Computed values

At the HSE06 level, HfVSn (I4/mmm) shows a computed band gap of 0.00 eV.
According to PBEsol, Ca<sub>3</sub>In<sub>2</sub>Ga (Cmmm) has a computed band gap of 0.00 eV.
At the HSEsol level, ScAgHfS<sub>4</sub> (Imma) (with the lattice vectors of ScAgTiS<sub>4</sub>) shows a computed band gap of 1.11 eV.
At the GW (G₀W₀@HSE06) level, Mg<sub>2</sub>SeTe (R3m) shows a computed band gap of 3.46 eV.
According to HSE06, GaAlN<sub>2</sub> (P4/mmm) (-2% biaxial strain parallel to (100)) has a computed band gap of 2.80 eV.
At the B3PW91 level, CsLuSe<sub>2</sub> (P6<sub>3</sub>/mmc) (with the lattice vectors of CsLuS<sub>2</sub>) shows a computed band gap of 2.80 eV.
At the LAK level, GeSiO<sub>4</sub> (I4<sub>1</sub>md) (uniaxial strain ∥ [110]: +2%) shows a computed band gap of 4.35 eV.
According to DD-r2SCANH, MgCd<sub>2</sub>BiClI<sub>2</sub> (Pm) has a computed band gap of 1.17 eV.
According to HSEsol, In<sub>4</sub>PAsSb<sub>2</sub> (Pmm2) has a computed band gap of 0.25 eV.
According to TPSS, CdTiTa (P4/nmm) has a computed band gap of 0.00 eV.
At the MN15 level, In<sub>6</sub>PAs<sub>3</sub>Sb<sub>2</sub> (P-4m2) shows a computed band gap of 0.60 eV.
According to r2SCAN, CaAg<sub>2</sub>AlS<sub>4</sub> (I-42m) has a computed band gap of 0.00 eV.